Zn5S2Se2Te (R3m, No. 160) (biaxially strained by -0.8% in the (0001) plane) was studied in GGA-PBEsol, where its strain energy per atom equals 1.324 meV atom⁻¹ and its half-trace of the in-plane stress tensor (compression negative) equals -1.077 GPa.
rock-salt KCl (-3.6% (001) biaxial strain, out-of-plane dimension fixed) was studied in GGA-PBE (remark: doubtful), where its strain energy per atom equals 14.10 meV atom⁻¹.
WMoS2Se2 (P3m1) (-0.75% biaxial strain in the (0001) plane) was studied in PET-MAD-S 1.6+D3(BJ) (machine-learned potential), where its strain energy per atom equals 1.763 meV atom⁻¹ and its half-trace of the in-plane stress tensor (compression negative) equals -1.962 GPa.
SnGeSi (Cm) (+2.4% biaxial strain in the (100) plane) was studied in GFN1-xTB (tight binding), where its strain energy per atom equals 8.126 meV atom⁻¹ and its half-trace of the in-plane stress tensor (compression negative) equals 2.080 GPa.
Within PET-OMAD-S (machine-learned potential), a 2D form of GeSe (biaxial in-plane strain ε = -2%) is found to have a strain energy per atom of 7.144 meV atom⁻¹ and an average in-plane stress (tensile positive) of -1.500 N/m.
Within PET-OMat-S+D3(BJ) (machine-learned potential), SnSSe (C2/m) (+2% uniaxial strain along [010], other dimensions held) is found to have a strain energy per atom of 3.394 meV atom⁻¹ and a uniaxial stress σ (positive in tension) of 2.132 GPa.
Within AM05, zinc-blende InBi (biaxially strained by -2.4% in the (110) plane) is found to have a strain energy per atom of 7.843 meV atom⁻¹ and a half-trace of the in-plane stress tensor (compression negative) of -1.413 GPa.
Ti8C5 (R-3m, No. 166) (-2.25% (0001) biaxial strain, out-of-plane dimension fixed) was studied in MACE-MPA-0 (machine-learned potential), where its strain energy per atom equals 19.28 meV atom⁻¹ and its half-trace of the in-plane stress tensor (compression negative) equals -11.65 GPa.
GaAlP2 (P-4m2, No. 115) (+0.75% [100] uniaxial strain) was studied in GFN1-xTB (tight binding), where its strain energy per atom equals 0.368 meV atom⁻¹ and its uniaxial stress σ (positive in tension) equals 0.729 GPa.
Ag3AsS3 (R3c, No. 161) (-3% [0001] uniaxial strain) was studied in SevenNet-l3i5 (machine-learned potential) (remark: doubtful: it relaxed to a cell whose proportions differ from the given one's by over 8%), where its strain energy per atom equals 0.320 meV atom⁻¹ and its uniaxial stress σ (positive in tension) equals -0.135 GPa.
Ru2P (Pnma) (-0.5% biaxial strain in the (001) plane) was studied in SevenNet-l3i5 (machine-learned potential), where its strain energy per atom equals 0.243 meV atom⁻¹ and its half-trace of the in-plane stress tensor (compression negative) equals -0.561 GPa.
Within MACE-MPA-0 (machine-learned potential), MnSnSe3 (R3, No. 146) (-2% [0001] uniaxial strain) is found to have a strain energy per atom of 1.422 meV atom⁻¹ and a uniaxial stress σ (positive in tension) of -0.907 GPa.
Ba2NF (P-3m1, No. 164) (biaxially strained by +3% in the (0001) plane) was studied in CHGNet 0.3.0 (machine-learned potential), where its strain energy per atom equals 8.683 meV atom⁻¹ and its half-trace of the in-plane stress tensor (compression negative) equals 1.783 GPa.
TiSn2S3Se3 (P3m1, No. 156) (-1.6% [1-100] uniaxial strain) was studied in PBE+D3(BJ) (remark: doubtful: the cells may differ in a second way, such as a distortion that only some of them made, so their differences needn't come from the stated change), where its strain energy per atom equals 1.820 meV atom⁻¹.
GaAlO3 (Cm) (+2% biaxial strain in the (001) plane, other dimensions held) was studied in PET-OMAD-S+D3(BJ) (machine-learned potential), where its strain energy per atom equals 9.997 meV atom⁻¹ and its half-trace of the in-plane stress tensor (compression negative) equals 7.789 GPa.
Zn2BiNbN4 (Pm, No. 6) (+1.5% (010) biaxial strain, out-of-plane dimension fixed) was studied in GGA-PBEsol, where its strain energy per atom equals 4.705 meV atom⁻¹ and its half-trace of the in-plane stress tensor (compression negative) equals 3.996 GPa.
Ti4Nb3Al9 (P4/mmm, No. 123) (biaxially strained by -3% in the (001) plane) was studied in GGA-PBEsol (remark: doubtful), where its strain energy per atom equals 22.04 meV atom⁻¹.
Within GGA-PBE, YScSi2O7 (C2, No. 5) (biaxially strained by -0.5% in the (001) plane) is found to have a strain energy per atom of 0.507 meV atom⁻¹ and a half-trace of the in-plane stress tensor (compression negative) of -1.094 GPa.
CdHgS2 (P3m1, No. 156) (+2% axial strain along [0001] at fixed cross-section) was studied in Stillinger-Weber (force field), where its strain energy per atom equals 3.532 meV atom⁻¹ and its uniaxial stress σ (positive in tension) equals 2.245 GPa.
Within rigid-ion Morse (force field), SiO2 (P3121) (+1.2% biaxial strain in the (0001) plane) is found to have a strain energy per atom of 1.032 meV atom⁻¹ and a half-trace of the in-plane stress tensor (compression negative) of 1.050 GPa.
Within GFN1-xTB (tight binding), InGa2N3 (Cmc21, No. 36) (-0.5% [100] uniaxial strain) is found to have a strain energy per atom of 0.135 meV atom⁻¹ and a uniaxial stress σ (positive in tension) of -0.613 GPa.
ZnInGaTe4 (C2, No. 5) (biaxially strained by +1.5% in the (001) plane) was studied in PET-OMat-S (machine-learned potential), where its strain energy per atom equals 2.901 meV atom⁻¹ and its half-trace of the in-plane stress tensor (compression negative) equals 0.892 GPa.
Within MACE-MPA-0 (machine-learned potential), Ba2Mn3As2O2 (I-4m2, No. 119) (-3% [110] uniaxial strain) is found to have a strain energy per atom of 4.820 meV atom⁻¹ and a uniaxial stress σ (positive in tension) of -2.273 GPa.
Sc5AlN6 (C2/m, No. 12) (+2% (001) biaxial strain, out-of-plane dimension fixed) was studied in GGA-PBE, where its strain energy per atom equals 12.40 meV atom⁻¹ and its half-trace of the in-plane stress tensor (compression negative) equals 9.132 GPa.
Within SevenNet-0 (machine-learned potential), PtPdNi2Ge4 (Pm, No. 6) (+4.5% [100]/[010] shear strain) is found to have a strain energy per atom of 4.141 meV atom⁻¹ and a shear stress of 1.964 GPa.
Within GFN1-xTB (tight binding), CoNiSi4 (P4/mmm, No. 123) (biaxially strained by +1% in the (001) plane) is found to have a strain energy per atom of 1.025 meV atom⁻¹ and a half-trace of the in-plane stress tensor (compression negative) of 1.287 GPa.
A sheet of SnCuO2 (-0.8% uniaxial strain along a shortest lattice vector) was studied in PET-OMat-S (machine-learned potential), where its strain energy per atom equals 0.327 meV atom⁻¹ and its uniaxial membrane stress (negative in compression) equals -0.361 N/m.
Within rigid-ion Morse (force field), MgZn3O4 (P3m1, No. 156) (biaxially strained by -0.75% in the (10-10) plane) is found to have a strain energy per atom of 0.590 meV atom⁻¹ and a half-trace of the in-plane stress tensor (compression negative) of -1.064 GPa.
Within MACE-MPA-0 (machine-learned potential), W3MnCo4P4 (Pm, No. 6) (+1.6% (010) biaxial strain, out-of-plane dimension fixed) is found to have a strain energy per atom of 8.828 meV atom⁻¹ and a half-trace of the in-plane stress tensor (compression negative) of 7.238 GPa.
Within PET-MAD-S 1.6+D3(BJ) (machine-learned potential), Ba3ZrTi2O9 (Amm2, No. 38) (biaxially strained by +2% in the (100) plane) is found to have a strain energy per atom of 6.689 meV atom⁻¹ and a half-trace of the in-plane stress tensor (compression negative) of 3.679 GPa.
Within PET-OMat-S (machine-learned potential), HfZr3N4 (Cmmm, No. 65) (biaxially strained by +0.8% in the (010) plane) is found to have a strain energy per atom of 2.518 meV atom⁻¹ and a half-trace of the in-plane stress tensor (compression negative) of 4.131 GPa.
Within rigid-ion Morse (force field), TiSn3O8 (Immm, No. 71) (-4.5% axial strain along [100] at fixed cross-section) is found to have a strain energy per atom of 34.64 meV atom⁻¹ and a uniaxial stress σ (positive in tension) of -22.18 GPa.